First-principles data

According to DFT (PBEsol), a Si dopant on a Sb site (Si_Sb) in Al2 As3 Ga2 Sb1 in P4̄m2 (1 of 4 replaced) (remark: doubtful) has a net magnetic moment of the simulation cell (spin only) of 0.260 μB and a largest atomic spin magnetic moment of 0.045 μB.
According to DFT (PBEsol), the neutral N vacancy (V_N) (site 5 of 5) in ordered In₀.₄Ga₀.₆N in R3m (periodic cell with 30 atoms) (remark: doubtful) has a net magnetic moment of the simulation cell (spin only) of 0.123 μB and a largest atomic spin magnetic moment of 0.010 μB.
According to DFT-LDA, Mn substituting for Si (next to 2 Ge and 2 Si) in Si2GeSn in Pmm2 (1 in 16) (remark: doubtful: the moment doesn't fit the electron count, so bands are partly filled on this k-mesh) has a net magnetic moment of the simulation cell (spin only) of 3.269 μB and a largest atomic spin magnetic moment of 3.651 μB.
At the DFT (PBE) level, the neutral Ge vacancy (V_Ge) in Ge2 N8 Si3 Sn1 in C2 (periodic cell with 28 atoms) shows a net magnetic moment of the simulation cell (spin only) of 4 μB and a largest atomic spin magnetic moment of 0.506 μB.
At the SCAN level, a neutral P vacancy (site 1 of 2) in Al5P2As3 in R3m (40-atom cell) (remark: doubtful: the moment doesn't fit the electron count, so bands are partly filled on this k-mesh) shows a net magnetic moment of the simulation cell (spin only) of 0.778 μB and a largest atomic spin magnetic moment of 0.052 μB.
At the DFT (PBEsol) level, a Pb dopant on a Tl site (Pb_Tl) in Cr2 F6 K1 Tl1 in Fm3̄m (1 of 4 replaced) shows a net magnetic moment of the simulation cell (spin only) of 33 μB and a largest atomic spin magnetic moment of 3.231 μB.
According to optB88-vdW, neutral interstitial F (Fᵢ) in boron nitride in P6̄m2 (periodic cell with 36 atoms) has a net magnetic moment of the simulation cell (spin only) of 0.955 μB and a largest atomic spin magnetic moment of 0.083 μB.
At the DFT (PBE) level, a Ti dopant on an Y site (Ti_Y) in M-yttrium tantalate (12.5% Ti doping) shows a net magnetic moment of the simulation cell (spin only) of 0.999 μB and a largest atomic spin magnetic moment of 0.870 μB.
According to DFT (PBEsol), the neutral Sn vacancy (V_Sn) in ordered Sn₀.₅Si₀.₅O₂ in Cmmm (periodic cell with 24 atoms) (remark: doubtful: the moment doesn't fit the electron count, so bands are partly filled on this k-mesh) has a net magnetic moment of the simulation cell (spin only) of 1.407 μB and a largest atomic spin magnetic moment of 0.137 μB.
According to DFT (PBE), the neutral N vacancy (V_N) (site 2 of 2) in beta-silicon nitride (periodic cell with 28 atoms) has a net magnetic moment of the simulation cell (spin only) of 1 μB and a largest atomic spin magnetic moment of 0.109 μB.
At the MS2 level, the neutral P vacancy (V_P) in Ag1 P1 S3 in C2/m (periodic cell with 30 atoms) shows a net magnetic moment of the simulation cell (spin only) of 1 μB and a largest atomic spin magnetic moment of 0.187 μB.
According to DFT-LDA, a Cl dopant on a S site (Cl_S) in defect chalcopyrite zinc thiogallate in I4̄ (1 of 20 replaced) has a net magnetic moment of the simulation cell (spin only) of 0.926 μB and a largest atomic spin magnetic moment of 0.381 μB.